Simulation summary

Within r2SCAN+D3(BJ), Rb2Cs2TeHI (space group Imm2) (remark: doubtful: it includes the strain energy of another functional's geometry) is found to have a mixing energy relative to Cs4TeHI and Rb4TeHI in the I4mm structure of 8.163 meV/atom.